formula & symmetry & case & method & energy of formation [eV/atom] & lab value \\
\hline
MnSn & #191 & - & DFT (r2SCAN) & 0.0 & - \\
TaV15P64 & #5 & - & DFT (r2SCAN) & -0.4 & - \\
Mg8Ir7VF48 & #148 & - & DFT (r2SCAN) & -2.6 & - \\
Ag5Hg4P8Cl5 & #12 & - & DFT (r2SCAN) & -0.4 & - \\
K3Ni2O4 & #63 & - & r2SCAN+U & -1.3 & - \\
Sr3In2(AsO4)4 & #14 & - & hybrid DFT (HSE06) & -1.9 & - \\
Mg18Hg17BeS36 & C2 & - & DFT (r2SCAN) & -0.9 & - \\
LiPdTe & #216 & - & DFT (r2SCAN) & -0.7 & - \\
Ba4Au7AlF32 & P1 & - & DFT (r2SCAN) & -2.3 & - \\
In2BiTe & #166 & - & DFT (r2SCAN) & -0.2 & - \\
KMo(PO4)2 & C2/m & - & r2SCAN+U & -2.4 & - \\
alpha-Bi2O3 & #14 & no spin & DFT (r2SCAN) & -1.3 & Bi2O3 (P21/c): formation enthalpy = -577 kJ/mol (298 K) \\
HfCl & R-3m & - & DFT (r2SCAN) & -1.5 & - \\
CuAu-I-type MnPd & - & - & DFT (r2SCAN) & -0.5 & - \\
Zr2VRe3 & #194 & - & DFT (r2SCAN) & -0.4 & - \\
AgCd3(H2PO3)8·4H2O & P1 & - & r2SCAN+rVV10 & -1.4 & - \\